Task: estimate the DFT-HSE06 result for a Si atom (bonded to 1 O at 1.72 Å, 1 H at 1.73 Å and 3 Si at 2.32 to 2.36 Å; bonded to the added H; 1.2 Å into the Si from the interface) at interstitial H (charge -1; 2.6 Å into the Si from the interface) in a stack of SiO2/Si(110) interface (remark: one small model of the interface).
Answer: q_IAO(Si) in the ground state 0.42 e